Calculated properties

crystal	case	functional	remark	¹⁷O quadrupole coupling constant (C_Q) [MHz]	electric field gradient asymmetry parameter
a-InGaZnO$_{4}$ cooled at a rate of 3 × 10¹² K/s	O atom (bonded to 1 In, 1 Ga and 1 Zn; 3.44 Å from the defect) at interstitial H (charge +1; as a hydroxyl; nearest metals Zn at 2.4 Å, Zn at 2.5 Å, In at 2.6 Å, Ga at 2.9 Å and In at 3.0 Å)	DFT (r2SCAN)	such values missed their lab check; a learned potential made the glass; includes a lasting rearrangement of the glass	4.11	0.26